Computed values

| formula | symmetry | case | functional | remark | result |
|---|---|---|---|---|---|
| cristobalite-type BAsO4 | I-4 | - | a search for surface states (r2SCAN) | - | calculated energy range of the band gap covered by surface states 1.31 eV; calculated in-gap extent of occupied surface states above the bulk VBM 1.31 eV; calculated band gap narrowing due to unoccupied surface states 0.00 eV |
| ZrTe3O8 | Ia-3, No. 206 | - | a search for surface states (r2SCAN) | a learned potential puts a cut that couldn't be used 0.10 J/m² lower; the crystal distorts in a learned potential | calculated energy range of the band gap covered by surface states 0.95 eV; calculated in-gap extent of occupied surface states above the bulk VBM 0.69 eV; calculated band gap narrowing due to unoccupied surface states 0.26 eV |
| calcite-type indium borate | - | face: (1 0 4), atoms: as cut | a search for surface states (r2SCAN) | - | calculated energy range of the band gap covered by surface states 1.01 eV; calculated in-gap extent of occupied surface states above the bulk VBM 0.46 eV; calculated band gap narrowing due to unoccupied surface states 0.55 eV |
| Be3MgTeSe3 | Pmn2_1, No. 31 | face: (1 0 0), atoms: as cut | a search for surface states (r2SCAN) | - | calculated energy range of the band gap covered by surface states 0.60 eV; calculated in-gap extent of occupied surface states above the bulk VBM 0.00 eV; calculated band gap narrowing due to unoccupied surface states 0.60 eV |
| LaInS2 | R-3m | - | a search for surface states (r2SCAN) | - | calculated energy range of the band gap covered by surface states 0.10 eV; calculated in-gap extent of occupied surface states above the bulk VBM 0.00 eV; calculated band gap narrowing due to unoccupied surface states 0.10 eV |
| Mg2ZnBeTe4 | Pc | - | a search for surface states (r2SCAN+rVV10) | may differ on a face or cut of like energy | calculated energy range of the band gap covered by surface states 0.02 eV; calculated in-gap extent of occupied surface states above the bulk VBM 0.00 eV; calculated band gap narrowing due to unoccupied surface states 0.02 eV |
| Al2CdMg2BaGe2O10F2 | C2, No. 5 | - | a search for surface states (r2SCAN) | - | calculated energy range of the band gap covered by surface states 0.07 eV; calculated in-gap extent of occupied surface states above the bulk VBM 0.07 eV; calculated band gap narrowing due to unoccupied surface states 0.00 eV |
| gallium phosphate (GaPO4) | Pbca, No. 61 | - | a search for surface states (r2SCAN) | - | calculated energy range of the band gap covered by surface states 0.28 eV; calculated in-gap extent of occupied surface states above the bulk VBM 0.28 eV; calculated band gap narrowing due to unoccupied surface states 0.00 eV |
| ordered AlAs0.75P0.25 | I-42m, No. 121 | - | a search for surface states (r2SCAN) | may differ on a face or cut of like energy | calculated energy range of the band gap covered by surface states 0.35 eV; calculated in-gap extent of occupied surface states above the bulk VBM 0.01 eV; calculated band gap narrowing due to unoccupied surface states 0.34 eV |
| ordered Ga0.5Al0.5P | P-4m2, No. 115 | - | a search for surface states (r2SCAN) | may differ on a face or cut of like energy | calculated energy range of the band gap covered by surface states 0.46 eV; calculated in-gap extent of occupied surface states above the bulk VBM 0.00 eV; calculated band gap narrowing due to unoccupied surface states 0.46 eV |
| Ga3Cu3Si5P8S4 | I-4, No. 82 | - | a search for surface states (r2SCAN) | may differ on a face or cut of like energy; a learned potential puts a cut that couldn't be used 0.13 J/m² lower | calculated energy range of the band gap covered by surface states 1.42 eV |
| Zn2Mg5O7 | Pmmn, No. 59 | face: (1 0 7) | a search for surface states (r2SCAN) | - | calculated energy range of the band gap covered by surface states 0.43 eV; calculated in-gap extent of occupied surface states above the bulk VBM 0.07 eV; calculated band gap narrowing due to unoccupied surface states 0.36 eV |
| SnAg2Cl4 | Fmm2, No. 42 | - | a search for surface states (r2SCAN+rVV10) | may differ on a face or cut of like energy | calculated energy range of the band gap covered by surface states 0.01 eV; calculated in-gap extent of occupied surface states above the bulk VBM 0.01 eV; calculated band gap narrowing due to unoccupied surface states 0.00 eV |
| CdMgCa3O5 | Cm, No. 8 | face: (3 0 1) | a search for surface states (r2SCAN) | - | calculated energy range of the band gap covered by surface states 0.75 eV; calculated in-gap extent of occupied surface states above the bulk VBM 0.10 eV; calculated band gap narrowing due to unoccupied surface states 0.66 eV |
| AgNdO2 | R-3m, No. 166 | - | a search for surface states (r2SCAN) | 4f levels left out | calculated energy range of the band gap covered by surface states 0.27 eV; calculated in-gap extent of occupied surface states above the bulk VBM 0.27 eV; calculated band gap narrowing due to unoccupied surface states 0.00 eV |
| Ag2BeSiSe4 | Pc | - | a search for surface states (r2SCAN+rVV10) | - | calculated energy range of the band gap covered by surface states 0.00 eV; calculated in-gap extent of occupied surface states above the bulk VBM 0.00 eV; calculated band gap narrowing due to unoccupied surface states 0.00 eV |
| Be3SrO4 | P-62c, No. 190 | - | a search for surface states (r2SCAN) | - | calculated energy range of the band gap covered by surface states 1.06 eV; calculated in-gap extent of occupied surface states above the bulk VBM 0.19 eV; calculated band gap narrowing due to unoccupied surface states 0.87 eV |
| MgCu2SiSe3S | Pmn2_1, No. 31 | - | a search for surface states (r2SCAN+rVV10) | - | calculated energy range of the band gap covered by surface states 0.00 eV; calculated in-gap extent of occupied surface states above the bulk VBM 0.00 eV; calculated band gap narrowing due to unoccupied surface states 0.00 eV |
| holmium oxychloride (HoOCl) | P4/nmm, No. 129 | - | a search for surface states (r2SCAN+rVV10) | 4f levels left out | calculated energy range of the band gap covered by surface states 0.18 eV; calculated in-gap extent of occupied surface states above the bulk VBM 0.00 eV; calculated band gap narrowing due to unoccupied surface states 0.18 eV |
| CdZnBe2Te4 | Pc | - | a search for surface states (r2SCAN+rVV10) | may differ on a face or cut of like energy | calculated energy range of the band gap covered by surface states 0.03 eV; calculated in-gap extent of occupied surface states above the bulk VBM 0.00 eV; calculated band gap narrowing due to unoccupied surface states 0.03 eV |
| Be3MgTe2Se2 | Pmn2_1, No. 31 | - | a search for surface states (r2SCAN+rVV10) | may differ on a face or cut of like energy | calculated energy range of the band gap covered by surface states 0.11 eV; calculated in-gap extent of occupied surface states above the bulk VBM 0.00 eV; calculated band gap narrowing due to unoccupied surface states 0.11 eV |
| ilmenite-type magnesium metagermanate | R-3, No. 148 | - | a search for surface states (r2SCAN) | - | calculated energy range of the band gap covered by surface states 0.26 eV; calculated in-gap extent of occupied surface states above the bulk VBM 0.09 eV; calculated band gap narrowing due to unoccupied surface states 0.17 eV |
| Al4ZnAs4Te | Cmc2_1, No. 36 | - | a search for surface states (r2SCAN) | - | calculated energy range of the band gap covered by surface states 0.30 eV; calculated in-gap extent of occupied surface states above the bulk VBM 0.00 eV; calculated band gap narrowing due to unoccupied surface states 0.30 eV |
| YAlO3 | P63cm | - | a search for surface states (r2SCAN) | - | calculated energy range of the band gap covered by surface states 0.74 eV; calculated in-gap extent of occupied surface states above the bulk VBM 0.38 eV; calculated band gap narrowing due to unoccupied surface states 0.35 eV |